Simulation summary

BaCr₂Te₄ (barium chromium telluride) (P1̄, No. 2)
functional: r2SCAN+rVV10
remark: the magnetic order is undecided
net magnetic moment μ: 0.86 μB per atom

ordered Sn₀.₅Ge₀.₅ (P2₁/m, No. 11)
functional: r2SCANh
net magnetic moment μ: 0.00 μB per atom